TaGaP [P4/nmm], on the lattice of TaSiP by DFT-r2SCAN -> density of states within about 0.2 eV of the Fermi energy 0.334 states/eV per atom
Mn₅Si [Cmmm] by DFT-PBEsol -> density of states within about 0.2 eV of the Fermi energy 1.207 states/eV per atom, spin polarisation near the Fermi level 41.73 %, modulus of rigidity (Hill average) 91.96 GPa, Young's modulus E in the Hill approximation 247.0 GPa, largest on-site spin moment 2.175 μ_B, Poisson's ratio (Hill) 0.343
Ru₂Y₃Zn [P4/mmm] by GAM -> density of states within about 0.2 eV of the Fermi energy 0.752 states/eV per atom
Cu [Fm-3m], -2% uniaxial strain along [001] by AM05 -> density of states within about 0.2 eV of the Fermi energy 0.295 states/eV per atom, mean Fermi velocity ⟨vF⟩ 11.00 10⁵ m/s, ħω_p (directional average) 9.145 eV, ωp (basal plane) 9.158 eV, unscreened plasma frequency along c 9.119 eV, ρ × λ (directional average) 6.506 10⁻¹⁶ Ω m² [measured: unstrained Cu (Fm-3m): plasma energy 9.3 eV (bulk, Drude parameter), plasma energy 8.7 eV (Drude fit with constant interband permittivity), plasma energy 8.9 eV]
FePd₅Ru₂ [I4/mmm] by PBEsol+SOC (remark: not the ground state) -> density of states within about 0.2 eV of the Fermi energy 1.342 states/eV per atom, largest on-site spin moment 3.201 μ_B, maximum absolute local orbital moment 0.073 μ_B
Mn₃SiTa₂ [R-3m] by DFT-PBEsol -> density of states within about 0.2 eV of the Fermi energy 0.958 states/eV per atom, spin polarisation near the Fermi level 51.40 %, modulus of rigidity (Hill average) 121.7 GPa, Young's modulus E in the Hill approximation 314.6 GPa, C11 407.3 GPa, C12 192.3 GPa
CrB-type SiY, -1.5% biaxial strain in the (100) plane by WC -> density of states within about 0.2 eV of the Fermi energy 0.523 states/eV per atom, mean Fermi velocity ⟨vF⟩ 4.370 10⁵ m/s
CuHfMgRu [F-43m] by BEEF-vdW -> density of states within about 0.2 eV of the Fermi energy 0.658 states/eV per atom, mean Fermi velocity ⟨vF⟩ 4.461 10⁵ m/s